r2SCAN run on tetragonal SrTh₂N₂H₄ (#139) finished: enthalpy of formation = -1.16 eV per atom
r2SCAN run on hexagonal Sr₄I₅F₃ (#189) finished: enthalpy of formation = -2.75 eV per atom